titanium disilicide (Cmcm, no. 63), sulfur hopping between interstitial positions, S displacing Si from its site, rate-limiting saddle for in-plane diffusion in (010), 3 Si and 1 Ti neighbours, host Si pushed off ideal sites
functional: r²SCAN
Bader charge on S: -1.74 e
Bader atomic volume of sulfur: 17.2 Å^3

reduced-density amorphous InGaZnO₄ (ρ = 4.75 g cm⁻³), O atom (bonded to 2 In, 1 Ga and 1 Zn; 3.48 Å from the defect) at interstitial H (charge +1; as a hydroxyl; nearest metals Ga at 2.4 Å, Zn at 2.6 Å, In at 2.7 Å, Ga at 3.2 Å and Zn at 3.3 Å)
functional: r²SCAN
remark: not checked against measurements; a learned potential made the glass; includes a lasting rearrangement of the glass; without the cell's charged background, about 0.2 eV higher per unit of positive charge; with the core hole its sign may differ
O 1s XPS binding energy shift (initial-state approximation) referenced to the mean of all O sites in the defect-free film: -0.16 eV
O 1s binding energy shift in the initial-state approximation, relative to the same atom without the defect: -0.11 eV

non-crystalline SiO₂ bearing 4.1 surface OH groups per nm², reaction O-H* + SiMe4 → O-SiMe3* + CH4 (first ligand exchange), A_cell = 1.45 nm²
functional: HSE06-D3(BJ)//r2SCAN+rVV10 with a CCSD(T) cluster correction
remark: r2SCAN+rVV10 missed its lab check on barriers; one patch of a glass that a learned potential made; the reference surface relaxed to a lower form
Ea as the largest rise from a minimum to a saddle point: 1.79 eV
transition-state energy relative to the separated reactants: 1.10 eV
back-reaction barrier, largest climb from a minimum to a saddle point: 2.96 eV
overall Ea (max. rise from any state to a later state, incl. desorption): 1.79 eV

Si-O bond breaking by H₂PO₄⁻ in the water-solvated Si(CH₃)₂(OH)-OSiH₃ cluster model of a low-permittivity organosilicate, microsolvated by 3 extra waters, 1 mol/L etchant, associative route
functional: ωB97M-V/C-PCM//B3LYP-D4
remark: this method missed its lab check; the change with temperature is unreliable
log10 of the per-bond transition state theory rate in s⁻¹ at 80 °C in 1 M etchant: -4.7
log10 of the per-bond transition state theory rate in s⁻¹ at 160 °C in 1 M etchant: -3.3

AlH(CH3) adsorbed on Al-terminated Al3Ti(110) precovered with 10.0 Cl per nm², 1.4 nm² cell
functional: RPBE//rev-vdW-DF2
remark: the same calculation in rev-vdW-DF2 missed its lab check on clean surfaces; the surface itself rearranges; the layer rearranges into a lower form than its reference; an adsorbed state may be short-lived; may include a further rebuilding of the surface; it binds differently on the clean surface
ΔE_ads relative to the clean surface (positive = weaker adsorption): 0.38 eV

initially bare Au(111), after adsorbing 3.4 O per nm², removal of one surface atom as AuO(g), 0.87 nm² cell
functional: r2SCAN+rVV10
remark: not checked against measurements; a rebuilt layer, which a real surface needn't reach; an upper bound
ΔE_rem (minimum over sites found, any ligands supplied by the surface): 4.61 eV

gaseous SnF4(thf), name: tetrafluoro(tetrahydrofuran)tin
functional: G0W0@ωB97X-D3(BJ)//ωB97X-D3(BJ)
remark: not checked against measurements
binding energy of occupied level 20, counted from the highest, with levels of like energy grouped: 26.3 eV
binding energy of occupied level 21, counted from the highest, with levels of like energy grouped: 33.8 eV
binding energy of occupied level 22, counted from the highest, with levels of like energy grouped: 34.9 eV
binding energy of occupied level 23, counted from the highest, with levels of like energy grouped: 35.8 eV

SiO₂/Si(001) under 1.5% biaxial compressive strain, Si atom (bonded to 4 O at 1.59 to 1.64 Å; 4.6 Å from the defect's centre; 5.4 Å into the amorphous SiO2 from the other interface) at interstitial H (charge +1; 4.8 Å into the amorphous SiO2 from the interface) in a stack
functional: r2SCAN ΔSCF on HSE06 geometries
remark: atoms' shifts narrowly missed their lab check; one small model of the interface; the frozen core made Si's shifts 12% too large in test molecules; includes this model's interface dipole
silicon 2p core-electron binding energy relative to its average inside the Si with the defect absent: 5.14 eV

Zn on Ga's site with added H near the interface of Si3N4 on the polar faces of GaN, 3.5 Å into the GaN from its (0001) gallium-face interface with Si₃N₄ (interface 1)
functional: r²SCAN
remark: one site in one model; its depth differs with its charge; not checked against measurements
hydrogen binding energy referenced to the free atom (Fermi energy at the GaN valence-band maximum, positive if favourable): 4.74 eV
H binding energy relative to the gas-phase atom (positive when bound, EF midway between the VBM and CBM of GaN): 3.56 eV
binding energy relative to an isolated H atom with the Fermi level at the conduction band minimum of GaN (positive = bound): 2.38 eV

amorphous InGaO_x (In/Ga = 3/1), O atom (bonded to 4 In; 3.05 Å from the defect) at an O vacancy with one H 2.3 Å away (charge -1; as H on metal; the missing O was bonded to 3 In; the metals nearest to the vacant site are In at 1.3 Å, In at 2.0 Å, In at 2.5 Å, In at 3.7 Å and In at 3.8 Å)
functional: HSE06 on r2SCAN geometries
remark: such values missed their lab check; a learned potential made the glass; the structure isn't a minimum in HSE06; it may ionize in a larger cell; metals trap two of the electrons, and in HSE06 such forms are almost never as stable as charge +1
C_Q (e²qQ/h) of ¹⁷O: 2.92 MHz

a-In–Ga–Zn–O with cation ratio In:Ga:Zn = 5:1:6, O atom (bonded to 2 In and 2 Zn; to 2 In and 1 Zn without the defect; 2.75 Å from the defect) at an O vacancy holding one H (charge -1; as H on metal; the missing O was bonded to 2 In and 2 Zn; nearest metals Zn at 2.0 Å, In at 2.0 Å, Zn at 2.2 Å, In at 2.4 Å and Zn at 3.1 Å)
functional: HSE06 on r2SCAN geometries
remark: such values missed their lab check; a learned potential made the glass; it may ionize in a larger cell; metals trap two of the electrons, and in HSE06 such forms are almost never as stable as charge +1
C_Q (e²qQ/h) of ¹⁷O: 3.54 MHz

zircon-type hafnium(IV) silicate, oxygen vacancy adjacent to an oxygen vacancy, charge -2, atom: Si with 3 O at 1.71 to 1.73 Å, 1.3 Å from the defect
functional: HSE06 ΔSCF on r2SCAN geometries
remark: such values missed their lab check; the frozen core may make Si's shifts 10 to 20% too large
EB(Si 2p) − EB(Si 2p, perfect crystal): -2.16 eV

the gas-phase ligand exchange SiH2(CH3)2 + SiH4 → SiH3CH3 + SiH3CH3
functional: PBE0-D3(BJ)//ωB97X-D3(BJ)
remark: not checked against measurements
enthalpy change of the reaction at 298 K: 2.1 kJ mol⁻¹

gas-phase oxygen transfer Cu(acac) + N2O → CuO(acac) + N2, acac: acetylacetonate
functional: ωB97M-V//ωB97X-D3(BJ)
remark: this method missed its lab check on activation energies; a far lower saddle may exist
H(TS) − H(separated reactants) at 298 K for triplet step 1 of 2: 129.7 kJ mol⁻¹

decomposition of adsorbed CoH(PF₃)₂ to adsorbed CoH(PF₃) and adsorbed PF₃ on Co/Si-terminated CoSi₂(110)
functional: harmonic transition-state theory on optB88-vdW//rev-vdW-DF2
remark: the same calculation in rev-vdW-DF2 missed its lab check on barriers
log10 of the forward rate constant in s⁻¹ at 200 °C: 5.3
log10 of the forward rate constant in s⁻¹ at 300 °C: 6.6
log10 of the forward rate constant in s⁻¹ at 400 °C: 7.6
log10 of the backward rate constant in site⁻¹ s⁻¹ at 300 °C and unit coverages: -0.2

Ti(CH3CH(CH2)O)(CH3CH(CH3)O)3 adsorbed on Si/Ti-terminated Ti5Si3(0001)
functional: optB88-vdW//rev-vdW-DF2
remark: the same calculation in rev-vdW-DF2 missed its lab check; the program warned about an electronic state
formation energy relative to Ti(s), CH₄(g), H₂O(g) and H₂(g): -0.04 eV

diamond-cubic Ge (Fd-3m), C on Ge's site next to C on Ge's site, net spin 0 μB at charge -2 and 1 μB at charge -3, in a metastable form at charge -2
functional: r²SCAN
remark: a lower electronic state was found; the pair isn't bound at some charges; such energies were too low in their lab check
Franck-Condon photoionization energy for electron release from charge -3: 0.08 eV
vertical emission energy for radiative hole capture at charge state -3: 0.37 eV

gaseous SiBr2I, name: dibromoiodosilyl radical
functional: G0W0@ωB97X-D3(BJ)//ωB97X-D3(BJ)
remark: not checked against measurements
binding energy of occupied level 7, counted from the highest, with levels of like energy grouped: 12.1 eV
binding energy of occupied level 8, counted from the highest, with levels of like energy grouped: 12.5 eV
binding energy of occupied level 9, counted from the highest, with levels of like energy grouped: 13.0 eV
binding energy of occupied level 10, counted from the highest, with levels of like energy grouped: 13.5 eV
binding energy of occupied level 11, counted from the highest, with levels of like energy grouped: 16.4 eV
binding energy of occupied level 12, counted from the highest, with levels of like energy grouped: 16.9 eV

metal-ferroelectric-metal stack of (111)-oriented Pca2_1 Hf₀.₅Zr₀.₅O₂ and Pt(111) electrodes at zero bias, 6 cation planes thick, ordered alloy, fcc Pt strained to fit the film, abrupt single-domain model, polarization counted from cubic fluorite, with Y in place of all the outermost cations and 1/2 O removed for each outermost cation at its top interface, at the top electrode
functional: PBEsol on r2SCAN+rVV10 geometries
remark: the same calculation in r2SCAN+rVV10 missed its lab check; an electrode reconstructed; includes any change in the interface's bonding
ΔΦB for electrons (P away from electrode − P toward electrode): 0.62 eV

amorphous In-Ga-Zn oxide (In:Ga:Zn = 1:4:1), O vacancy holding two H (charge +2)
functional: r²SCAN
remark: not checked against measurements; a learned potential made the glass; with the core hole its sign may differ; some sites aren't minima in HSE06; some sites include a lasting rearrangement of the glass
1σ of ΔEB(O 1s, initial state) over 9 sites, each averaged over O within 4 Å of the defect except hydroxyl O, referenced to those atoms without the defect: 0.07 eV

an As vacancy with added S near the interface of Al2O3 on As-terminated In0.5Ga0.5As(001), 1.1 Å into the In0.5Ga0.5As from interface 1, the upper As-terminated (001) face of In0.5Ga0.5As against Al2O3
functional: r²SCAN
remark: one site in one model; shallow levels aren't counted
stable charge state across the In₀.₅Ga₀.₅As band gap: 1 e

Ga₇AlAs₈ (F-43m, no. 216), zirconium at the gallium position, site 24g of an ordered alloy, 4 As neighbours, ⟨d⟩ = 2.46 Å
functional: r²SCAN
unpaired electron number in the q = +1 state: 0.0
unpaired electron number in the q = 0 state: 1
local magnetic moment on the Zr atom in charge state 0, within its PAW sphere: 0.54 Bohr magnetons

single layer of WSe₂, one impact of a neutral 25 eV Kr atom, normal incidence, impact line 0.51 Å from a top Se atom and 1.48 Å from a W atom 1.7 Å below the top, slab at 0 K
functional: r2SCAN molecular dynamics
remark: not checked against measurements; a longer run might end differently; one trajectory, not a mean
N_broken (slab bonds, final): 0.00

H diffusion along the coincidence interface of Mo(110) with β-Si3N4(0001), matched at 15:2 surface cells, rotated by 19.5°, Si3N4 strained by 3.6% and 1.5%
functional: r²SCAN
remark: this method missed its lab check; an idealized interface
Arrhenius activation energy for diffusion along [-111], including any point-defect formation term: 1.17 eV
Arrhenius activation energy for diffusion along [1-12], including any point-defect formation term: 0.87 eV
activation energy difference relative to bulk diffusion, along the easiest direction: 0.70 eV
Qgb,min − Q_bulk + E_seg: -0.39 eV